{"formula": "FeIrPt₆", "sg": "I4/mmm", "xc": "DFT (PBEsol)", "cell length a [Å]": 3.861, "c lattice constant [Å]": 15.60, "density [g/cc]": 20.27, "mean nearest-neighbor separation [Å]": 2.691, "minimum first-shell distance around Ir [Å]": 2.678, "d_max from Ir to its first coordination shell [Å]": 2.730}
{"formula": "Y4Sb3Bi", "sg": "Cmmm", "xc": "r2SCAN meta-GGA", "cell length a [Å]": 8.825, "cell length b [Å]": 12.48, "c lattice constant [Å]": 4.410, "density [g/cc]": 6.359, "mean nearest-neighbor separation [Å]": 3.109}
{"formula": "La₂CoPt₃Ge₄", "sg": "P4̄m2", "case": "antiferromagnetic order between adjacent (001) planes", "xc": "DFT (PBEsol)", "cell length a [Å]": 4.283, "c lattice constant [Å]": 10.12, "density [g/cc]": 10.84, "mean nearest-neighbor separation [Å]": 2.646}
{"formula": "Mn₅CoNi", "sg": "R3m", "xc": "r2SCAN meta-GGA", "cell length a [Å]": 2.444, "c lattice constant [Å]": 42.05, "density [g/cc]": 8.986, "mean nearest-neighbor separation [Å]": 2.421, "minimum first-shell distance around Co [Å]": 2.402, "d_max from Co to its first coordination shell [Å]": 2.480}
{"formula": "Fe₂TeS₆", "sg": "P4₂/mnm", "case": "pressurized to 15 GPa", "xc": "r2SCAN meta-GGA", "cell length a [Å]": 5.217, "c lattice constant [Å]": 10.69, "density [g/cc]": 4.926, "mean nearest-neighbor separation [Å]": 2.220, "minimum first-shell distance around S [Å]": 2.188, "d_max from S to its first coordination shell [Å]": 2.504}
{"formula": "ZrTiSe₄", "sg": "P2/m", "xc": "r2SCAN+rVV10", "cell length a [Å]": 6.122, "cell length b [Å]": 3.679, "c lattice constant [Å]": 6.375, "density [g/cc]": 5.262, "mean nearest-neighbor separation [Å]": 2.595, "conventional-cell β [degrees]": 90.05}
{"formula": "MgIrAgIn", "sg": "F4̄3m", "xc": "r2SCAN meta-GGA", "cell length a [Å]": 6.485, "density [g/cc]": 10.69, "mean nearest-neighbor separation [Å]": 2.808}
{"formula": "MgPdAu6", "sg": "I4/mmm", "case": "-0.8% biaxial strain in the (001) plane", "xc": "r2SCAN meta-GGA", "cell length a [Å]": 4.011, "c lattice constant [Å]": 16.91, "density [g/cc]": 16.02, "mean nearest-neighbor separation [Å]": 2.837, "minimum first-shell distance around Pd [Å]": 2.836, "d_max from Pd to its first coordination shell [Å]": 2.849}